DFT results

A (001) surface slab of lead fluoride (~8 Å thick) was studied in HSE06 hybrid DFT, where its theoretical band gap equals 5.7 eV.

An iodine substitutional on tellurium (site 4 of 4) in WMo3Te8 (P-6m2) (substitution level 1/24) was studied in rev-vdW-DF2, where its lattice parameter a equals 3.530 Å, its cell parameter along the c axis equals 28.16 Å, its average distance from the impurity site to the 3 nearest atoms equals 2.818 Å and its volume change per atom equals -0.240 %.

An iron substitutional on silicon (site 2 of 2) in HfZrSi2O8 (I-4m2) (25% Fe-doped) was studied in PBE0 (remark: doubtful), where its theoretical maximum gap around the Fermi energy equals 2.686 eV.

Within DFT-LDA, CsCl-type VFe(110) surface (8.0 Å thick film) is found to have a near-Fermi-level density of states (DOS, window half-width ≈ 0.2 eV) of 1.165 states/eV per atom, a spin polarization near EF of 18.47 % and a maximum spin magnetic moment on a single atom of 0.295 Bohr magnetons.

Within DFT (PBEsol), a neutral Sc vacancy in AuCu3-type ScIn3 (Pm-3m) (32-atom cell, Sc-rich) is found to have an E_form of 1.8 eV.

Within r2SCAN+D3(BJ), a freestanding sheet of MoSeTe (Pmn21) (1-layer slab) is found to have a mean nearest-neighbour (NN) spacing of 2.604 Å, a vertical distance between the top and bottom atoms of 3.908 Å, a lattice parameter a of 3.364 Å and a lattice parameter b of 6.109 Å.

Ti3NiO6 (R3) was studied in DFT (PBE), where its modulus of rigidity (Hill average) equals 32.39 GPa, its Young's modulus (Voigt–Reuss–Hill average) equals 91.97 GPa, its elastic stiffness constant C11 equals 290.2 GPa and its elastic stiffness constant C12 equals 169.3 GPa.

SnSiO4 (Fmmm) was studied in DFT (PBEsol), where its electron effective mass m* equals 0.52 m_0.

V2RuCoGe2(100) surface (Pmn21) (3.8 Å thick film) was studied in DFT-LDA (remark: doubtful: it includes the strain energy of another functional's geometry), where its surface energy σ equals 2.1 J/m^2.

Within DFT (PBEsol), the (100) surface of Co2ZrSi2 (I4/mmm) (7.4 Å film) is found to have a near-Fermi-level density of states (DOS, window half-width ≈ 0.2 eV) of 1.013 states/eV per atom.

Within WC, the (110) surface of CsCl-type MgPd (Pm-3m) (11.3 Å film) is found to have an electron work function of 4.2 eV.

The (110) surface of TiHfCN (P4/mmm) (6.8 Å film) was studied in DFT-LDA, where its near-Fermi-level density of states (DOS, window half-width ≈ 0.2 eV) equals 0.293 states/eV per atom.